We ran HSE06 (relaxed in HSE06) on one added water molecule (whole or as two hydroxyls) in amorphous Ga-Zn oxide (Ga:Zn = 2:1) (at a site beside a void where it rests at charge 0 as two hydroxyls, with O bonded to Zn at 1.99 Å, Zn at 2.00 Å, Zn at 2.18 Å, and O bonded to Zn at 2.01 Å, Zn at 2.04 Å, Ga at 2.12 Å, Fermi level at the conduction band minimum, against water vapour) (remark: a learned potential made the glass; not checked against measurements, and a related check on crystals missed; without dispersion; one site in one model) and found that its formation energy of the defect in the 0 charge state is -1.52 eV.
When Hf0.5Zr0.5O2 in the tetragonal P42/nmc phase with 6.25% cerium substitution on the cation sublattice (fully relaxed Hf15Zr15Ce2O64 supercell, one special quasi-random structure) is calculated with LDA, the shortest axis of the pseudocubic unit cell is 5.037 Å, the middle pseudocubic lattice parameter is 5.044 Å and the maximum pseudocubic lattice parameter is 5.118 Å.
We ran HSE06 on the Ge_Si-Zn_Si associate in silicon (Si) (charge 0, spin 1, about Cs symmetry, nucleus: Si with 1 Zn at 2.33 Å and 3 Si at 2.34 Å, 3.98 Å from the atom with the most spin) (remark: the ground state is unsure; rough, as it's sensitive to the k-mesh; the isotropic part lacks core polarization) and found that its Si-29 contact hyperfine constant is 10.5 MHz and its A_dip(²⁹Si) (A∥ = A_iso + 2A_dip) is 0.67 MHz.
We ran PBEsol on r2SCAN geometries on amorphous Ru37Ta37N26 with one added Rh atom (starting positions at the largest voids, after relaxation, mean over sites) (remark: the same calculation in r2SCAN missed its lab check; a learned potential made the glass; some hops end in hardly any well; single hops understate the barrier to diffusion) and found that its activation energy of the lowest-barrier elementary jump is 1.32 eV and its dissolution energy at the saddle point of the lowest-barrier hop, relative to bulk Rh is 1.92 eV.
We ran r²SCAN on lead replacing iridium at the intrinsic stacking fault on the (111) plane in iridium (Ir) (space group Fm-3m, cubic) (remark: not checked against measurements) and found that its segregation energy at the site closest to the fault plane (negative = bound) is -0.305 eV.
We ran r2SCAN+rVV10 on GaF3 adsorbed on the bare (111) facet of Cu (not dissociated, surface concentration 1.14E14 cm-2) (remark: this method missed its lab check) and found that its adsorption energy E_ads (negative = exothermic) is -1.82 eV.
When the band of the rock of CH3 bonded to Si (mixed with the antisymmetric Si-C stretch of CH3 bonded to Si; the 3rd highest in wavenumber of 3 such; 3 modes per cell) at the reacting site after the step O-H* + SiMe3(NMe2) → O-SiMe3* + HNMe2 on hydroxylated (111) surface of bixbyite In2O3 with a bridging OH density of 3.4 nm⁻² (lateral cell size 1.8 nm²) is calculated with PBEsol (remark: such values missed their lab check in r2SCAN+rVV10; the product may have lower forms), the harmonic vibrational frequency (intensity-weighted average) is 654 cm⁻¹.
We ran HSE06 on r2SCAN+rVV10 geometries on Pca2_1 HfO2 with 12.5 cat.% Y filling consecutive cation layers one by one along the a axis and compensating V_O on 3.12% of O sites (Hf28Y4O62 periodic cell, no epitaxial constraint, relaxed lattice) (remark: not checked against measurements) and found that its calculated Eg (counting any defect levels) is 5.5 eV.
When a Zn atom (bonded to 4 O and 1 H; to 4 O without the defect; 1.86 Å from the defect) at interstitial H (charge -1; as H on metal; nearest metals Zn at 1.6 Å, Zn at 1.9 Å, Zn at 2.1 Å, Zn at 2.3 Å and Zn at 3.0 Å) in amorphous In-Ga-Zn oxide (In:Ga:Zn = 2:1:3) is calculated with r²SCAN (remark: not checked against measurements; a learned potential made the glass; usually not the lowest form at this charge; without the cell's charged background, about 0.2 eV higher per unit of positive charge; with the core hole its sign may differ), the initial-state zinc 1s core-electron binding energy minus its mean value in the film without defects is 0.11 eV and the initial-state ΔBE(Zn 1s) vs. the same atom without the defect is -0.15 eV.
When the reaction Ga* + F* + Hacac(g) → Ga(acac)* + HF(g) at a top Ga atom (originally bonded to 3 N and 3 F) on GaN(0001), with three F for every four top Ga atoms (lateral cell area of 1.40 nm²) is calculated with HSE06-D3(BJ)//r2SCAN+rVV10 (remark: not checked against measurements; the polar slab has an unscreened field), the energy of reaction for ligand uptake is -1.86 eV.
We ran HSE06 on r2SCAN geometries on an In atom (bonded to 5 O at 2.07 to 2.17 Å) (the lower in coupling of 2 such) in amorphous multicomponent oxide with In, Ga and Zn cations in a mole ratio of 10:1:1 (melt-quench model no. 2, without defects) (remark: such values missed their lab check, which had only other elements; a learned potential made the glass) and found that its QCC C_Q for In-115 is 201 MHz.
When an O atom (bonded to 3 Ga at 1.82 to 1.92 Å) in Ga2O3 (amorphous) (melt-quench model no. 1, without defects) is calculated with r2SCAN with semicore states (remark: such values missed their lab check; a learned potential made the glass), the nuclear quadrupole coupling constant C_Q of ¹⁷O is 5.41 MHz.
We ran PBEsol (partly with r2SCAN force constants) + Boltzmann transport (3- and 4-phonon scattering) on beta-silicon nitride (directionally averaged) (remark: the same calculation in r2SCAN missed its lab check; this method makes the pure crystal's conductivity far too high) and found that its lattice thermal conductivity at 300 K without isotope scattering is 170 W/mK.
When MoF6 adsorbed on a full inhibitor layer of butanethiol (bound by BuSH → C4H9S* + ½ H2; 5.6 per nm²) on TiN(100) (clean surface) (lateral cell area: 1.78 nm²) is calculated with r2SCAN+rVV10 (remark: not checked against measurements; its electronic state is in doubt; the adsorbed precursor is ionized, so this holds only at about one per cell; the reference layer relaxed to a lower form), the molecular ΔE_ads (negative for binding) is -0.91 eV.
We ran ωB97X-D3(BJ) on gaseous TaCl5(NCMe)⁻ (doublet, anion of: (acetonitrile)pentachlorotantalum) and found that its Hirshfeld partial charge on tantalum is 0.39 e, its minimum Hirshfeld charge on a single Cl atom is -0.35 e, its most positive stockholder (Hirshfeld) charge of any Cl atom is -0.27 e, its Hirshfeld charge on the acetonitrile ligand is 0.16 e, its Hirshfeld spin density on Ta is 0.73 and its min. Hirshfeld spin on one Cl atom is 0.00.
When the O⁻ + CrOF2 dissociation channel of isolated CrO2F2⁻ is calculated with ωB97M-V//ωB97X-D3(BJ) (remark: not checked against measurements; unsure, as CCSD(T) disagrees; the double hybrid and the other functionals disagree), the fragmentation energy at 0 K is 5.81 eV.